Computed values

r2SCAN+rVV10 run on Pca21-phase HfO2 with Ce on 6.25% of cation sites, the Ce dopants taking adjacent cation planes normal to the polar phase's c axis in succession, fully relaxed Hf30Ce2O64 supercell finished: cell length a = 5.252 Å, lattice constant b = 5.048 Å, c-axis lattice parameter = 5.071 Å
harmonic transition-state theory on r2SCAN+rVV10//rev-vdW-DF2 run on C2H4(ads) → CH2CH(ads) + H(ads) on CoAl(110) with mixed Al/Co termination (remark: the same calculation in rev-vdW-DF2 missed its lab check on barriers; the slab's lower magnetic state isn't used) finished: base-10 logarithm of the forward reaction rate constant in s⁻¹ at 200 °C = 11.1, base-10 logarithm of the forward reaction rate constant in s⁻¹ at 300 °C = 11.5, base-10 logarithm of the forward reaction rate constant in s⁻¹ at 400 °C = 11.8, log10 of the backward rate constant in site⁻¹ s⁻¹ at 300 °C and unit coverages = 8.3, log10 of the fraction of gas-phase collisions with the surface that lead to reaction at 300 °C = 0.0
LC-ωPBE-D3(BJ)/SMD//B3LYP-D4 run on water attack on cluster-modeled SiGe (GeH2(SiH3)-SiH3) with Ge-Si bond rupture in aqueous solution, direct mechanism in pure water, no adduct, 3 extra explicit H2O (remark: this method missed its lab check) finished: relative Gibbs energy of the pre-reactive complex (25 °C, separated reactants as zero) = 20.6 kJ mol⁻¹, free energy of TS1 (forming Ge-O, breaking Ge-Si) relative to isolated reactants at 25 °C = 207.0 kJ mol⁻¹, ΔG of the intermediate vs. separated reactants (bond broken, new group bound to the center, 25 °C) = 195.2 kJ mol⁻¹, Gibbs energy ΔG of the post-reactive complex relative to the reactants at infinite separation (25 °C) = 31.5 kJ mol⁻¹
transition-state theory on r2SCAN+rVV10 run on amorphous Si3N4, surface groups: 4.3 NH2/nm² + 4.3 NH/nm², reaction [C4H11O3Si]* + Mo(CO)6 → [C4H11O3Si]Mo(CO)5* + CO at a full inhibitor layer of butyltrihydroxysilane (bound by Si(nBu)(OH)3 + NH2* → SiC4H11O3* + NH3; 3.4 per nm²), supercell area 1.16 nm², p_gas = 10 Pa (remark: not checked against measurements; from a constrained structure, not a true saddle; its edge-sharing tetrahedra may be unusually reactive; one patch of a glass that a learned potential made; the separated products may be too high; the slab has a lower form; with estimated vibrations) finished: log₁₀ of the net reaction rate per surface site (s⁻¹) at 150 °C, side reactions ignored = -15.3, log₁₀ of the net reaction rate per surface site (s⁻¹) at 250 °C, side reactions ignored = -12.5, log₁₀ of the net reaction rate per surface site (s⁻¹) at 350 °C, side reactions ignored = -10.5
LAK on r2SCAN geometries run on amorphous multicomponent oxide with In, Ga and Zn cations in a mole ratio of 2:2:1, 28 In atoms, defect-free quenched configuration #3 (remark: such values missed their lab check, which had only other elements; a learned potential made the glass) finished: overall mean magnitude of the ¹¹⁵In NMR quadrupolar coupling C_Q = 199 MHz, mean absolute ¹¹⁵In quadrupolar coupling constant C_Q over the 6 sites coordinated by 5 O atoms = 224 MHz, mean absolute ¹¹⁵In quadrupolar coupling constant C_Q over the 21 sites coordinated by 6 O atoms = 185 MHz
rev-vdW-DF2 run on surface decomposition of CH2CHCCH* to CHCHCCH* + H* on the Al termination of θ-CuAl2(001) (remark: this method missed its lab check) finished: activation barrier relative to the adsorbed reactant = 0.94 eV, transition-state energy relative to the gas-phase reactant = -1.71 eV
RPBE//rev-vdW-DF2 run on the reaction Ru(s) + O2(g) → RuO2(s) (remark: not checked against measurements) finished: electronic contribution to the reaction energy = -2.50 eV, ΔrG at 200 °C, pi = 1 bar for every gas = -1.54 eV, ΔrG at 300 °C, pi = 1 bar for every gas = -1.35 eV, ΔrG at 400 °C, pi = 1 bar for every gas = -1.16 eV
DD-RSH-CAM run on rutile GeO2 (space group P42/mnm), interstitial Zn (remark: a lower state may be missing; a further charge may be stable; this method missed its lab check) finished: maximum stable charge state, q_max = 2 e, lowest stable net charge = 0.00 e
B3LYP-D4/C-PCM with no outer waters run on aqueous [Al(C2H7O7P2)(H2O)4]²⁺, octahedral, singlet, ligand bound by 2 phosphoryl O, protonated at alcohol O and phosphoryl O ×3; ligand, in any protonation state: 1-hydroxyethane-1,1-diphosphonate finished: shortest bond length from Al to the ligand's phosphoryl O = 1.840 Å, longest bond length from Al to the ligand's phosphoryl O = 1.888 Å, distance from Al to the nearest coordinated water oxygen = 1.921 Å, greatest aluminum–oxygen bond length to an aqua ligand = 1.929 Å
r²SCAN run on interstitial oxygen impurity in an asymmetric Σ75 coincidence boundary of fcc iridium, (3 -4 0)/(2 -11 10), 52.2°, site no. 3 of 132 in order of increasing energy from a machine-learning potential, 0.9 solutes per nm² (remark: not checked against measurements) finished: energy change on moving the solute from its most stable site in bulk Ir to this site (negative if bound) = -1.77 eV
LAK on r2SCAN geometries run on amorphous Ga-Zn oxide (Ga:Zn = 2:1), O atom (bonded to 3 Ga at 1.83 to 1.89 Å), defect-free, quenched sample 2 (remark: such values missed their lab check; a learned potential made the glass) finished: ¹⁷O NMR quadrupolar coupling parameter C_Q = 4.80 MHz
scalar-relativistic r2SCAN run on Ge–Rb pair (neutral atoms, isolated), lowest electronic state found, positive when Rb carries the partial positive charge finished: dipole moment at a separation of 0.3 Å = 2.87 D, dipole moment at a separation of 0.35 Å = 3.00 D, dipole moment at a separation of 0.4 Å = -0.31 D, dipole moment at a separation of 0.45 Å = 2.11 D, dipole moment at a separation of 0.5 Å = 2.21 D, dipole moment at a separation of 0.6 Å = 3.54 D